formula; system; functional; remark; result
amorphous In-Zn mixed oxide with a molar In-to-Zn ratio of 5:1; "In atom (with a share of the trapped electrons; neighbours O at 2.10, 2.17 and 2.23 Å; nearest metal Zn at 2.71 Å; 3.84 Å from the defect) at interstitial H (charge -1; as a hydroxyl; nearest metals Zn at 2.4 Å, Zn at 2.4 Å, Zn at 2.5 Å, In at 2.5 Å and In at 3.1 Å)"; LAK on r2SCAN geometries; "such values missed their lab check, which had only other elements; a learned potential made the glass; metals trap two of the electrons, and in HSE06 such forms are almost never as stable as charge +1; includes a lasting rearrangement of the glass"; "nuclear quadrupole interaction constant C_Q(¹¹⁵In) -339 MHz; ηQ 0.48"
clean Cu(110); "N atom (in H3N2; bonded to H and N, and to 2 Cu of the surface) of the adsorbed product of the step N2H4 → NHNH2* + H* (N2H4 dissociates at a bond to H), surface concentration Γ = 0.93 nm⁻²"; RPBE ΔSCF on r2SCAN+rVV10 geometries; "not checked against measurements; the product may have lower forms"; EB(N 1s) + Φ(adsorbate-free surface) − EB(N 1s, N bonded to 2 H and N in N2H4 gas) -2.87 eV
amorphous In2O3; "In atom (bonded to 5 O; 3.92 Å from the defect) at interstitial H (charge -1; as a hydroxyl; nearest metals In at 2.7 Å, In at 2.8 Å, In at 2.9 Å, In at 3.2 Å and In at 3.7 Å)"; HSE06 on r2SCAN geometries; "such values missed their lab check, which had only other elements; a learned potential made the glass; metals trap two of the electrons, and in HSE06 such forms are almost never as stable as charge +1"; nuclear quadrupole interaction constant C_Q(¹¹⁵In) -151 MHz
the aqueous cleavage of the Ge-Si bond of GeH2(SiH3)-SiH3 (a cluster model of SiGe) by HF2⁻; 6 further explicit waters, etchant at 1 mol/L, direct path with no adduct; r2SCAN-D4/SMD//B3LYP-D4; "this method missed its lab check; ωB97M-V's barriers for Ge and SiGe are far above those from measured etch rates"; "ΔG‡(25 °C, largest rise from reactants or any earlier minimum) 161.7 kJ/mol; lg(k/s⁻¹) per bond from Eyring theory at 25 °C and c(etchant) = 1 mol/L -15.5"
formation of [Ti(C2H6O7P2)(H2O)4]⁺ from [Ti(H2O)6]³⁺ and C2H6O7P2²⁻ in aqueous solution with release of 2 H2O; ligand, in any protonation state: 1-hydroxyethane-1,1-diphosphonate; PBE0-D3(BJ)/SMD//B3LYP-D4 with no outer waters; "the same calculation in ωB97M-V/SMD missed its lab check; the method's mean absolute error on like measurements is 10.0 log units"; log10 of the association constant at 25 °C 25.5
the reaction O3* → O2* + O* on Rh(211) precovered with 7.5 O per nm²; 1.07 nm² cell; harmonic transition-state theory on optB88-vdW//rev-vdW-DF2; "the same calculation in rev-vdW-DF2 missed its lab check on clean surfaces' barriers; an adsorbed state may be short-lived; the layer rearranges into a higher form than its reference, and a lower one may exist; no saddle, as the path falls straight to the products"; lg(k_rev/s⁻¹) at 300 °C, site-normalised, unit coverages -3.4
pristine hexagonal La2O3(0001); "etch step (*Br)3(*O)2(*OH)2La → the surface without it + LaBr3(g) (LaBr3 leaving; once the site has reacted with 3 HBr), cell area 1.20 nm²"; ωB97M-V//r2SCAN+rVV10; "not checked against measurements; other bonds change too"; energy of reaction with the products at infinite separation 5.25 eV
amorphous In-Ga mixed oxide with a molar In-to-Ga ratio of 3:1; "O atom (bonded to 3 In and 1 Ga; 3.94 Å from the defect) at interstitial H (charge +1; as a hydroxyl; nearest metals Ga at 2.5 Å, In at 2.5 Å, Ga at 2.7 Å, In at 2.7 Å and Ga at 3.0 Å)"; r2SCAN; "not checked against measurements; a learned potential made the glass; includes a lasting rearrangement of the glass; without the cell's charged background, about 0.2 eV higher per unit of positive charge; with the core hole its sign may differ"; "initial-state O 1s core-level binding energy shift relative to the O average in the defect-free film 0.31 eV; O 1s binding energy shift in the initial-state approximation, relative to the same atom without the defect 0.09 eV"